rev-vdW-DF2 run on hydroxylated (101) face of α-cristobalite SiO₂ with 4.9 OH nm⁻² present as single silanols, band of the O-H stretch of hydrogen-bonded OH bonded to Si (the lower in wavenumber of 2 such; one mode per cell) at the reacting site after the step O-H* + RuCpEt(CO)2 → O-Ru(C5H5)(CO)2* + C2H6, cell area 1.6 nm² (remark: not checked against measurements; the product may have lower forms) finished: integrated IR absorption intensity per cell, polarised along the surface normal = 26 km/mol